gas-phase abstraction Ni(dmap)2 + OH → Ni(CH3N(CH3)CHCH(CH3)O)(dmap) + H2O, dmap: 1-dimethylamino-2-propoxide by PBE0-D3(BJ)//ωB97X-D3(BJ) (ωB97X-V for some structures) (remark: the same calculation in ωB97M-V missed its lab check on transition metals' reaction enthalpies; spin-contaminated) => enthalpy of reaction at 298 K -119.5 kJ/mol
single Ir adatom at a B-type step on Ir(111) with Bi in every other edge site by RPBE (remark: the adatom is metastable, as it's lower once it enters or rearranges the surface; the added element's arrangement is assumed) => E_step − E_terrace (adatom at the lower step edge) -0.733 eV
Al (Fm-3m), decohesion at a (111) layer of interstitial hydrogen atoms, H coverage 3.63 atoms nm⁻² or 1 per 4 primitive 1×1 cells, no net cell charge, cleavage through a 2.30 Å interlayer gap by DFT-r2SCAN => cohesive stress at a rigid separation of 0.25 Å 9.66 GPa, cohesive stress at a rigid separation of 0.45 Å 11.2 GPa, cohesive stress at a rigid separation of 0.65 Å 10.2 GPa, cohesive stress at a rigid separation of 0.9 Å 8.12 GPa, cohesive stress at a rigid separation of 1.4 Å 4.90 GPa, cohesive stress at a rigid separation of 2.2 Å 2.21 GPa
polar orthorhombic (Pca21) HfO2 with N on 6.25% of the anion sites and compensating vacancies on 3.12% of the O sites, stress-free, Hf32O58N4 cell by r²SCAN+rVV10 (remark: not checked against measurements) => calculated band-gap energy (counting any defect levels) 3.88 eV